Simulation summary

Compound & System & Method & Remark & Result \\
\hline
gaseous WF(OH) & name: fluoro(hydroxo)tungsten & r²SCAN-D4//ωB97X-D3(BJ) & not checked against measurements & anion vertical detachment energy 1.13 eV \\
gaseous ReO & name: rhenium monoxide & PBE0-D3(BJ)//ωB97X-D3(BJ) & not checked against measurements & anion vertical detachment energy 1.63 eV \\
gaseous AlMe(OH2) & name: aqua(methyl)aluminium & B2GP-PLYP-D3(BJ)//ωB97X-D3(BJ) & not checked against measurements; more diffuse functions might bind the anion more; the ion is at best metastable & anion vertical detachment energy (the anion is in loosely held pieces) 0.27 eV \\
gaseous BH2(AsH3) & name: (arsine)dihydridoboron & r²SCAN-D4//ωB97X-D3(BJ) & not checked against measurements & anion vertical detachment energy (the anion is rearranged) 3.15 eV \\
gaseous Si(CH2SiMe3)F3 & name: trifluoro(trimethylsilylmethyl)silane & B2GP-PLYP-D3(BJ)//ωB97X-D3(BJ) & not checked against measurements; the ion is at best metastable & anion vertical detachment energy 1.79 eV \\
gaseous Zr(NEtMe) & name: (ethylmethylamido)zirconium & PBE0-D3(BJ)//ωB97X-D3(BJ) & not checked against measurements & anion vertical detachment energy 0.64 eV \\
gaseous RhO(OH) & name: hydroxooxorhodium & r²SCAN-D4//ωB97X-D3(BJ) & not checked against measurements; an electronic state is unsure & anion vertical detachment energy 2.43 eV \\
gaseous RuFCl3 & name: trichlorofluororuthenium & B2GP-PLYP-D3(BJ)//ωB97X-D3(BJ) & not checked against measurements & anion vertical detachment energy 4.65 eV \\
gaseous GeMe3Cl & name: chlorotrimethylgermane & PBE0-D3(BJ)//ωB97X-D3(BJ) & not checked against measurements; the ion is at best metastable & anion vertical detachment energy (the anion is in loosely held pieces) 3.29 eV \\
gaseous Ta(O)Me & name: methyloxotantalum & PBE0-D3(BJ)//ωB97X-D3(BJ) & not checked against measurements; lacks the spin-orbit correction & anion vertical detachment energy 1.20 eV \\
gaseous Ni(CO)3(SMe2) & name: tricarbonyl(dimethyl sulfide)nickel & ωB97M-V//ωB97X-D3(BJ) & not checked against measurements & anion vertical detachment energy (the anion is in loosely held pieces) 1.25 eV \\
gaseous ScH & name: scandium monohydride & ωB97M-V//ωB97X-D3(BJ) & not checked against measurements & anion vertical detachment energy 0.82 eV \\